Simulation summary

r²SCAN+rVV10 predicts that trigonal Sn2Bi4Te9 (P-3m1) (non-spin-polarized) has a formation energy per atom of -0.25 eV atom⁻¹. r2SCAN meta-GGA gives tetragonal GaMn2ZrGe (I4mm) an energy above the convex hull of competing phases of 133 meV atom⁻¹ and a DOS at E_F of 0.50 per eV per atom. r²SCAN+U gives Ca2NiWO6 (P21/c) a calculated E_g of 3.40 eV. r2SCAN meta-GGA gives tetragonal SnCo3Fe2 (P4/nmm) a net spin moment of 1.83 μ_B/atom. r2SCAN meta-GGA predicts that YTi3Mo2Fe12 (P-62m) has a V/N of 13.8 Å³ per atom. r²SCAN+U gives rhombohedral Fe3BaAsO7 (R-3m) a crystallographic density D_x of 3.94 g cm⁻³ and an energy above the convex hull of competing phases of 122 meV atom⁻¹. r2SCAN meta-GGA gives tetragonal Pt8Fe3CrMo4 (P4/mmm) a largest atom-resolved magnetic moment of 3.33 Bohr magnetons, a μ_0M_s of 0.35 T, an absolute DOS spin polarization at E_F of 40 % and a min(E_non-FM) − E_FM of -127 meV per magnetic atom. r2SCAN meta-GGA gives tetragonal PtW3Ti2 (P4/mmm) a crystallographic density D_x of 14.84 g cm⁻³, an energy above the convex hull of competing phases of 18 meV atom⁻¹, a cohesive energy (E_coh) of 6.89 eV atom⁻¹ and a DOS at E_F of 0.57 per eV per atom.